Compound; Symmetry; Functional; Compression modulus [GPa]
FeMoF6; P-3m1; r2SCAN+U; 33
LiCu3Ga4S8; P-4; DFT-r2SCAN; 76
BaHfSeS2; P212121; r2SCAN+rVV10; 77
Ba2OI2; Ibam, orthorhombic; DFT-r2SCAN; 25